Simulation summary

- the reaction CH3CH2OH* → CH3CHOH* + H* on Mo(110) precovered with 2.3 (EtCp) per nm², 1.75 nm² cell: r²SCAN+rVV10//rev-vdW-DF2 (remark: the same calculation in rev-vdW-DF2 missed its lab check on clean surfaces' barriers; it binds differently on the clean surface; the clean surface's cell may differ in width) energy of the transition state less that on the clean surface, both relative to the gas 0.63 eV
- a-InGaZnO (In:Ga:Zn = 1:1:4), O atom (bonded to 1 In, 2 Ga and 1 Zn; 3.77 Å from the defect) at an O vacancy (charge +2; the missing O was bonded to 4 Zn; nearest metals Zn at 1.9 Å, Zn at 2.0 Å, Zn at 2.2 Å, Zn at 2.5 Å and Zn at 3.4 Å): r2SCAN (remark: not checked against measurements; a learned potential made the glass; includes a lasting rearrangement of the glass; without the cell's charged background, about 0.2 eV higher per unit of positive charge; with the core hole its sign may differ) initial-state O 1s binding-energy shift (relative to its element's mean in the defect-free film) 0.07 eV, initial-state O 1s binding-energy shift (relative to the same atom without the defect) 0.21 eV